Calculated properties

[scalar-relativistic r2SCAN] an isolated pair of neutral Al and Bi atoms, lowest electronic state found, positive if the Bi end is positive: dipole moment (1.2 Å apart) = -0.39 D, dipole moment (1.3 Å apart) = -0.55 D, dipole moment (1.4 Å apart) = -0.74 D, dipole moment (1.5 Å apart) = -0.95 D, dipole moment (1.6 Å apart) = -1.18 D, dipole moment (1.8 Å apart) = -1.61 D
[PBE0-D3(BJ)] gaseous Be(NMe2)2: dipole moment = 0.00 D, HOMO energy = -6.06 eV, theoretical HOMO-LUMO gap = 5.78 eV, zero-point energy = 436.4 kJ/mol, standard entropy at 298 K = 386 J/(mol K), harmonic wavenumber of the strongest infrared band = 2969 cm-1
[PBE0-D3(BJ)] gaseous [Ga(OSiMe3)3]2: dipole moment = 0.01 D, HOMO energy = -7.69 eV, theoretical HOMO-LUMO gap = 7.15 eV, zero-point energy = 1823.5 kJ/mol, standard entropy at 298 K = 1282 J/(mol K), harmonic wavenumber of the strongest infrared band = 871 cm-1
[scalar-relativistic r2SCAN] isolated neutral Xe–Ba diatomic system, lowest electronic state found, positive when Ba carries the partial positive charge: dipole moment (0.8 Å apart) = 0.24 D, dipole moment (0.9 Å apart) = 0.50 D, dipole moment (1 Å apart) = 0.82 D, dipole moment (1.1 Å apart) = 1.34 D, dipole moment (1.2 Å apart) = 1.42 D, dipole moment (1.3 Å apart) = 1.24 D
[PBE0-D3(BJ)] gaseous Cr(vtms)(CO)5, vtms: vinyltrimethylsilane: dipole moment = 3.27 D, HOMO energy = -6.72 eV, theoretical HOMO-LUMO gap = 5.46 eV, zero-point energy = 524.5 kJ/mol, standard entropy at 298 K = 631 J/(mol K), harmonic wavenumber of the strongest infrared band = 2074 cm-1
[scalar-relativistic r2SCAN] an isolated pair of neutral Ru and Ag atoms, lowest electronic state found, positive if the Ag end is positive: dipole moment (1.4 Å apart) = -0.35 D, dipole moment (1.5 Å apart) = -0.37 D, dipole moment (1.6 Å apart) = -0.59 D, dipole moment (1.8 Å apart) = -0.86 D, dipole moment (2 Å apart) = -0.66 D, dipole moment (2.2 Å apart) = -0.57 D
[scalar-relativistic r2SCAN] isolated neutral Ca–Ti diatomic system, lowest electronic state found, positive when Ti carries the partial positive charge: dipole moment (0.2 Å apart) = -1.34 D, dipole moment (0.25 Å apart) = -1.64 D, dipole moment (0.3 Å apart) = -1.82 D, dipole moment (0.35 Å apart) = -1.26 D, dipole moment (0.4 Å apart) = 0.37 D, dipole moment (0.45 Å apart) = 1.07 D
[PBE0-D3(BJ)] gaseous MoCl4(NCMe)2, NCMe: acetonitrile: dipole moment = 0.08 D, HOMO energy = -6.38 eV, theoretical HOMO-LUMO gap = 2.90 eV, zero-point energy = 261.7 kJ/mol, standard entropy at 298 K = 570 J/(mol K), harmonic wavenumber of the strongest infrared band = 365 cm-1
[ωB97X-D3(BJ)] gaseous Hf(SiCl(OSiH3)2)CpCl2: dipole moment = 4.00 D
[PBE0-D3(BJ)] gaseous Te(OH)2: dipole moment = 0.61 D, HOMO energy = -6.22 eV, theoretical HOMO-LUMO gap = 4.63 eV, zero-point energy = 72.4 kJ/mol, standard entropy at 298 K = 294 J/(mol K), harmonic wavenumber of the strongest infrared band = 3872 cm-1
[ωB97X-D3(BJ)] gaseous Ru(MeCp)2: dipole moment = 0.61 D
[ωB97M-V without VV10//ωB97X-D3(BJ)] gaseous PdCl2(PMe3), name: dichloro(trimethylphosphine)palladium: dipole moment = 6.22 D